Calculated properties

Calculations on monoclinic potassium tin oxide KSnO2 in #14 with r2SCAN+rVV10 yield a net magnetization of 0.00 μB per atom.

With r2SCAN meta-GGA, we obtain for Y2ReAl3 in P63/mmc an E_form of -0.51 eV/atom.

Calculations on hexagonal yttrium indium oxide in #185 with r2SCAN meta-GGA yield a ρ of 5.97 g/cm^3, a decomposition energy ΔEd (compound minus competing phases) of 4 meV atom⁻¹ and an energy of cohesion of 5.87 eV/atom.

With r2SCAN meta-GGA, we obtain for the (111) surface of ScNi2Al in Fm-3m (no spin) a surface energy of 1.86 J m⁻².